Calculated properties

Mn migration along the hcp Ru (10-12)[1-210] symmetric tilt GB by DFT-r2SCAN (remark: this method missed its lab check) → segregation energy referenced to the solute's lowest-energy site in bulk Ru (negative values favor segregation) -0.38 eV
C diffusion along the coincidence interface of Ru(0001) with N-terminated WC-type TaN(0001), 16:13 lattice match, 13.9° rotation, strains of 2.2% and 2.2% in TaN by RPBE (remark: the same calculation in r2SCAN missed its lab check; an idealized interface) → segregation energy referenced to the solute's lowest-energy site in bulk Ru (negative values favor segregation) -0.53 eV
Al diffusion along the coincidence interface of Ru(0001) with N-terminated TiN(111), matched at 16:13 surface cells, rotated by 13.9°, TiN strained by 0.3% and 0.3% by DFT-r2SCAN (remark: this method missed its lab check; an idealized interface) → segregation energy referenced to the solute's lowest-energy site in bulk Ru (negative values favor segregation) -0.86 eV